DFT results

Task: estimate the r²SCAN+rVV10 result for Ir on Pb's site in galena (PbS) [Fm-3m].
Answer: Ir–S nearest-neighbour bond length for charge +1 2.45 Å, Ir displacement from the ideal lattice site, charge state +1 0.01 Å, Ir–S nearest-neighbour bond length for charge -3 2.31 Å and Ir displacement from the ideal lattice site, charge state -3 1.96 Å